Calculated properties

| compound | symmetry | theory | result |
|---|---|---|---|
| hexagonal YAgSi | P63/mmc | DFT-PBEsol | lowest optical phonon at the zone centre (negative if imaginary) -109.9 cm⁻¹ |
| tetragonal CsNa2PO4 | I-42m | DFT-PBEsol | volume 15.5 Å³/atom |